BeB2Se4 in I-42m by DFT (r2SCAN) => formation energy per atom -0.31 eV per atom
Ti3Pt4Sb4 in P-43m by DFT (r2SCAN) => formation energy per atom -0.84 eV per atom
AlGeS in R-3m by DFT (r2SCAN) => formation energy per atom -0.67 eV per atom
S3O4Cl6 in C2 by r2SCAN+D4 => formation energy per atom -0.56 eV per atom